K3NaAg2SbBi (space group Imm2) / HSE06 / energy relative to the Pm ordering with 48% unlike pairs: 0.179 meV atom⁻¹
NiCu4In3 (space group P3m1, #156) / PBEsol / E_form: 0.28 eV atom⁻¹
Bi2AlS4I (space group C2/m, #12), biaxially strained by -1% in the (001) plane / r²SCAN / lattice constant a: 12.03 angstrom / unit-cell parameter b: 3.793 angstrom / length of lattice vector c: 10.28 angstrom / ρ_calc: 5.554 g/cm³ / nearest-neighbor distance averaged over all atoms: 2.604 angstrom / min. S–1NN distance: 2.368 angstrom
C12H8AgN5O3 (space group C2, #5), at a pressure of 1 GPa / r²SCAN+D3(BJ) (remark: without LO-TO splitting) / highest-frequency Γ mode without LO–TO splitting: 3238 cm-1
Sc3AlIn2F14 (space group Imm2, #44) / r²SCAN / V/N: 13.6 Å³/atom
IrPt2NiAl4 (space group Cmmm) / PBEsol / average DOS within approximately ±0.2 eV of the Fermi level: 0.346 states/eV per atom
C2H7ClN4O5 (space group P2_1/c, #14), at a pressure of 2 GPa / LDA / V/N: 8.1 Å³/atom
NdRu2AsP (space group I4mm, #107) / PET-OMat-S (machine-learned potential) (remark: without LO-TO splitting) / highest-frequency Γ mode without LO–TO splitting: 337 cm-1
C2I4O2Pt2 (space group C2/c, #15), at a pressure of 4 GPa / PET-OMat-S+D3(BJ) (machine-learned potential) / V/N: 22.7 Å³/atom
Ti3Pt2NiSi3 (space group P3m1) / DD-RSH-CAM / calculated VBM–CBM gap: 1.04 eV
Al2GaP2As (space group I4mm, #107), biaxially strained by +1% in the (110) plane / MS-PBEl / V/N: 17.4 Å³/atom
VPt3Se5Te3 (space group P3m1, #156) / optB88-vdW / average DOS within approximately ±0.4 eV of the Fermi level: 0.440 states/eV per atom / spin polarization P close to the Fermi level: 46.51 % / largest local spin magnetic moment μ_spin: 1.728 Bohr magnetons
Cu4Rh (space group I4/m, #87) / r²SCAN / ρ_calc: 9.845 g/cm³ / nearest-neighbor distance averaged over all atoms: 2.525 angstrom / lattice constant a: 5.717 angstrom / length of lattice vector c: 3.686 angstrom / ⟨d⟩ from the Cu site to its 12 NNs: 2.572 angstrom
C10H6Al2F4N4 (space group C2/m) / LDA / calculated smallest valence-to-conduction band gap at the same k-point: 3.701 eV
C8H7BrO2 (space group P-1, #2), biaxially strained by +1% in the (001) plane / r²SCAN+D3(BJ) / total energy per atom referenced to zero strain: 0.110 meV atom⁻¹ / half-trace of the in-plane stress tensor (compression negative): 0.150 GPa
HgZn5S5Se (space group P3m1, #156) / LDA / V/N: 20.1 Å³/atom
C6H4BrNO (space group P2_1/c, #14), at a pressure of 6 GPa / LDA (remark: doubtful) / hole effective mass mh* harmonically averaged over directions: 8.986 m_e
calcite-type InBO3, under uniaxial strain of +2% in the [1-100] direction, other dimensions fixed / PBEsol / CBM effective mass: 0.43 m_e
PbH3BrClF (space group Pnma, #62), at a pressure of 1 GPa / r²SCAN+D3(BJ) / CBM effective mass: 1.29 m_e
Kr (space group Fm-3m, #225) / HISS (remark: doubtful) / hole effective mass mh* harmonically averaged over directions: 2.667 m_e
V2CoIrSi2 (space group P-4m2, #115) / LDA / calculated smallest valence-to-conduction band gap at the same k-point: 0.293 eV
Ni3In2Te2 (space group C2/m, #12) / r²SCAN / lattice constant a: 12.29 angstrom / unit-cell parameter b: 3.952 angstrom / length of lattice vector c: 6.410 angstrom / ρ_calc: 8.081 g/cm³ / nearest-neighbor distance averaged over all atoms: 2.545 angstrom / cell angle beta (conventional cell): 119.2 degrees
B7NP6 (space group I-4m2) / PET-OMat-S (machine-learned potential) / E_form: -0.34 eV atom⁻¹
Ba4Pd2Au (space group R-3m) / PBEsol / E_form: -0.48 eV atom⁻¹